{"compound": "SiC (silicon carbide)", "space_group": "P63mc, #186", "system": "vanadium substituting for silicon at a double Shockley-type stacking fault on (0001), (6,2) in Zhdanov notation,, 4H polytype, Zhdanov symbol read towards the Si-terminated face, charge state q = +1", "method": "PBEsol on rescaled r2SCAN geometries (VASP)", "remark": "not checked against measurements; uncertain by about 0.01 eV from the potential step across the fault", "energy change on moving the guest from a bulk cubic site on its lower-energy side of the polar fault to the site nearest the fault plane (negative if bound) [eV]": 0.058, "energy change on moving the guest from a bulk cubic site on its lower-energy side of the polar fault to the lowest-energy site near the fault (negative if bound) [eV]": 0.017}